When Al2 Ga2 In1 N5 in R3m is calculated with SevenNet-l3i5 (machine-learned potential), the volume is 12.1 Å³ per atom.